{"formula": "Fr2NiH4", "sg": "I4/mmm", "xc": "DFT-HSE06", "theoretical band gap Eg [eV]": 2.5}
{"formula": "Al₄Co₅Ti", "sg": "P4/mmm, no. 123", "xc": "PET-OMat-S (machine-learned potential)", "volume [A^3/atom]": 12}
{"formula": "GdAgOSe", "sg": "P4/nmm", "xc": "DFT-PBEsol", "lattice parameter a [Å]": 3.947, "c lattice constant [Å]": 9.184, "mass per unit volume [g/cm³]": 8.359, "average nearest-neighbor distance ⟨dNN⟩ [Å]": 2.507, "d_min(Se–first shell) [Å]": 2.740, "largest Se–ligand distance in the first coordination shell [Å]": 2.740}
{"formula": "Al₂ZnLaGe", "sg": "I4mm, no. 107", "xc": "DFT-HSE06", "theoretical band gap Eg [eV]": 0.0}